Calculated properties

clean β-Si3N4(0001) surface, C atom (in C2F3; bonded to F and C, and to N of the surface) of reacted hexafluorobutadiene (split into C2F3 (on N and Si), C2F2 (on N and Si) and F (on Si)), coverage = 0.67/nm2 by r2SCAN+rVV10 (remark: the surface is metastable, as it has a lower form; other products may be lower) -> d_C-F 1.31 Å, C–C bond length 1.53 Å, carbon–nitrogen bond distance to the surface 1.28 Å, vertical distance above the highest heavy atom of the adsorbate-free surface 0.9 Å
an N dangling bond (backed by two Si) near the interface of Si3N4 on Si(001), 1.6 Å into the amorphous Si3N4 from interface 2, total charge -1, reaction: N-H → bare N + H in a nearby bond by HISS (remark: one path at one site in one model; the bonds that change differ from those named; the products have a lower arrangement; not checked against measurements) -> energy of the final state relative to the neutral passivated site alone and an electron at the conduction edge of Si 2.67 eV
decomposition of surface-bound Ir(CH2CHCH2)(CO)3 to surface-bound Ir(CH2CHCH)(CO)3 and H on Ir(111) with 7.4 coadsorbed O atoms per nm², in-plane cell area 1.61 nm² by RPBE//rev-vdW-DF2 (remark: the barrier may be far too high, as the path may not begin at the reactant's lowest pose) -> transition-state energy referenced to the vapour-phase reactant 1.39 eV
amorphous indium zinc oxide with an atomic In:Zn ratio of 5:1, O atom (bonded to 3 In; to 4 In without the defect; 1.57 Å from the defect) at an O vacancy (charge +2; the missing O was bonded to 3 In and 1 Zn; nearest metals Zn at 1.3 Å, In at 2.3 Å, In at 2.4 Å, In at 2.9 Å and Zn at 3.2 Å) by LAK on r2SCAN geometries (remark: such values missed their lab check; a learned potential made the glass; includes a lasting rearrangement of the glass) -> nuclear quadrupole coupling constant C_Q of ¹⁷O 4.63 MHz
encounter complex in the gas-phase protolytic reaction of MoO2Cl2 with CH3CH2OH yielding MoO2(CH3CH2O)Cl and HCl, total electron spin 0 by PW6B95-D3(BJ)//ωB97X-D3(BJ) (remark: not checked against measurements) -> relative enthalpy at 298 K (vs. separated reactants) -45.1 kJ/mol
pristine m-ZrO2(-111), ordered monolayer of the sulfonic acid C10H5F17O3S (R-SO3H → RSO3* + H*, R = 1H,1H,2H,2H-perfluorodecyl, H* on a surface anion) by optB88-vdW on rev-vdW-DF2 geometries (remark: this kind of calculation missed its lab check) -> coverage Γ with the lowest energy per adsorbed molecule (2.25 or 3.38) 2.25 molecules/nm²
HfC (hafnium monocarbide) (Fm-3m, #225), Ru diffusion by exchange with a vacancy, C-site substitutional–vacancy pair, vacancy also on the C site by HSE06 on r2SCAN geometries (remark: not checked against measurements; a hybrid on so coarse a k-mesh is unreliable in a metal; activation energies built on it missed their lab check) -> 3D migration barrier 2.65 eV
CoSi2 (cobalt disilicide) (Fm-3m, #225), Ir diffusion by exchange with a vacancy, begun from Ir on an Si site and an Si vacancy, lowest pair configuration with Ir relocated to an Co site by DFT-r2SCAN -> Bader charge of Ir in the lowest-energy configuration -2.18 e, local magnetic moment on Ir in the most stable configuration 0 μ_B, defect relaxation volume in the ground state -2.0 Å^3, d_min(Ir-Si) in the lowest-energy configuration 2.36 Å, d_min(Ir-Co) in the lowest-energy configuration 2.64 Å
oxygen interstitial close to the amorphous Al2O3/amorphous InGaZn4O7 interface, within amorphous InGaZn4O7, 6.4 Å off interface 2, attached to 3 In in charge state q = 0, to 3 In in charge state q = -2 by HISS (remark: one site in one model; a metastable level in HSE06; includes a wider rearrangement of the stack; not converged with the cell's size; its depth differs with its charge; the same calculation in HSE06 missed its lab check) -> (-1/-2) charge transition level above the VBM of amorphous InGaZn4O7 1.91 eV
AlH(CH3)2 on CO-covered, Al-terminated RuAl(100) (CO coverage 11.2 nm⁻²), in-plane cell area 1.07 nm² by optB88-vdW//rev-vdW-DF2 (remark: the same calculation in rev-vdW-DF2 missed its lab check on clean surfaces; an adsorbed state may be short-lived) -> binding energy to the surface (negative if bound) -0.43 eV
bare Cu(100), F atom (bonded to C; one of 6 alike) of intact adsorbed hexafluoroacetylacetone (enol), coverage 0.99 per nm² by PBEsol ΔSCF on r2SCAN+rVV10 geometries (remark: not checked against measurements) -> core-level F 1s binding-energy shift (relative to F bonded to C in gaseous Hhfac, a mean over 6 such atoms, after adding the adsorbate-free surface's work function) -2.60 eV
Ir(001)/P4mm-PbZr0.5Ti0.5O3(001)/Ir(001) junction in short circuit, 16 cation planes thick, ending in (Zr,Ti)O2 below and PbO above, ordered alloy, fcc Ir strained to fit the film, abrupt single-domain model, polarized toward the top interface by PBEsol with a finer k-mesh on r2SCAN+rVV10 geometries (remark: the same calculation in HSE06 missed its lab check) -> electron Schottky barrier height with polarization pointing away from the interface 0.97 eV, n-type Schottky barrier with polarisation pointing towards the interface 1.17 eV, hole barrier Φh at the interface with negative bound polarization charge 1.42 eV, Schottky barrier for holes ΦBp (P toward the contact) 1.21 eV
vapor-phase reaction between the acetylacetonato complex Cu(acac) and NH3 yielding CuH(acac)(NH2), acac: acetylacetonate by ωB97M-V on a saddle from the learned potential OrbMol-v2 (remark: not checked against measurements; DFT didn't confirm this saddle) -> singlet TS electronic energy with respect to the isolated reactants 93.6 kJ/mol
Co occupying the Ni sublattice at the Σ9 (221)[1-10] symmetric tilt boundary of CsCl-structured NiAl, 1.35 solute atoms/nm² by LDA + Landauer transport (remark: the same calculation in r2SCAN missed its lab check on pure metals' clean boundaries; a lower structure may exist; the solute hardly binds there; the solute's site lies off the boundary plane; what a magnetic solute adds depends strongly on the functional; the functionals differ on the solute's moment; may not be converged; its magnetic state is unsure) -> spin-up specific resistance 2.08 fΩ m², spin-down areal resistance 2.08 fΩ m²
B1 magnesia, Hg at the Mg position, charge +2, spin 1, about Oh symmetry, nucleus: Mg with 6 O at 2.05 to 2.16 Å, 3.05 Å from the atom with the most spin, mean of 12 alike by PBEsol on HSE06 geometries (remark: the sign means little, as η is near 1) -> ²⁵Mg NQCC 2.13 MHz
β-Ga2O3 (C2/m), Be on Ga's site next to interstitial H, charge +1, spin 1/2, on the Ga site with 4 O at a mean 1.84 Å, about C1 symmetry, nucleus: Ga with 4 O at 1.83 to 1.87 Å, 3.23 Å from the atom with the most spin by PBEsol on HSE06 geometries (remark: the isotropic part lacks core polarization) -> gallium-69 contact hyperfine constant -28.9 MHz, dipolar hyperfine coupling T(⁶⁹Ga) (A∥ = A_iso + 2T) 0.85 MHz